Iridium on the carbon site in 4H-SiC (4H structure, iridium relaxes away from the quasi-cubic carbon site, net charge -1, ignoring scattering by free carriers, mean over all directions) was studied in PBEsol (partly with r2SCAN force constants) + T-matrix and Boltzmann transport (remark: the same calculation in r2SCAN missed its lab check on dopants that give free carriers; the defect's scattering is probably a little low; from a small supercell, whose images affect the defect strongly), where its lattice thermal conductivity (LTC) with 1 × 10^17 defects/cm^3 at T = 300 K equals 417 W m-1 K-1, its lattice component of the thermal conductivity at 300 K with 1 × 10¹⁸ defects per cm³ equals 375 W m-1 K-1, its phonon thermal conductivity at 300 K and a defect density of 1 × 10¹⁹ cm⁻³ equals 260 W m-1 K-1 and its lattice thermal conductivity κL (300 K, 1e20 defects/cm³) equals 105 W m-1 K-1.